tetragonal In$_3$Zr (I4/mmm), neutral $\mathrm{H_{i}}$ defect, 36-atom cell, In-rich by DFT (PBEsol) -> formation energy 0.22 eV
Cs2RuF2IBr3 (Fmm2) by HSE06 hybrid DFT (remark: doubtful: the cell and its end members may not have kept one structure) -> energy of mixing from Cs2RuF2Br4 and Cs2RuF2I4 in the I4/mmm structure 4.220 meV/atom
hexagonal Mg$_2$NiSi (P6$_3$/mmc), (11$\bar{2}$0) slab, 8.2 Å film by PET-OMat-S (machine-learned potential) -> surface energy 1.11 J/m²
brownmillerite-type dicalcium aluminate, $\mathrm{Co_{Ca}}$ defect, 1 in 8 by DD-r²SCANH -> calculated widest gap near the Fermi level 6.885 eV, calculated gap between filled and empty levels 6.885 eV, net spin moment of the cell 3 μB, largest spin moment on one atom 2.752 μB
B2 neptunium arsenide, (110) slab, 12.1 Å film by r2SCAN meta-GGA -> work function 3.79 eV
BaSrIr2Rh4In8 (P2/m) by HSE06 hybrid DFT -> formation energy -0.46 eV per atom
monoclinic Cd$_9$Hg$_6$Se$_{13}$Te$_2$ (Cm), close pair by MS0 (remark: doubtful: it includes the strain energy of another functional's geometry) -> interaction energy of the pair (negative for attraction) -0.107 eV
cubic CuF$_6$Fr$_2$ (Fm$\bar{3}$m), $\mathrm{Ag_{Cu}}$ defect, 1 in 4 by r²SCAN+rVV10 -> net spin moment of the cell 4 μB, largest spin moment on one atom 0.666 μB
rhombohedral CMoTi (R3m), $\mathrm{B_{C}}$ defect (site 2 of 2), 1 in 8 by MS-PBEl -> density of states within about 0.4 eV of the Fermi level 0.722 states/eV per atom
SrNb5O8 (P4/m), neutral B interstitial, 28-atom cell, from the pure elements by OFR2 (remark: doubtful: it includes the strain energy of another functional's geometry) -> formation energy 0.00 eV
monoclinic CdS$_6$Te$_2$Zn$_7$ (Cm), $\mathrm{Se_{Te}}$ defect (next to 1 Cd and 3 Zn), 1 in 4 by AM05 -> calculated widest gap near the Fermi level 1.093 eV, calculated gap between filled and empty levels 1.093 eV
hexagonal Al$_3$Ni$_2$Sc (P6$_3$/mmc), $\mathrm{Au_{Ni}}$ defect, 1 in 16 by r2SCAN meta-GGA (remark: doubtful) -> substitution energy 0.53 eV